First-principles data

Crystal; Space group; Theory; Density of states within about 0.4 eV of the Fermi energy [states/eV per atom]
PtS3SeTa; P3m1; PW91; 0.295
PdSbTe; P213; r2SCAN; 0.426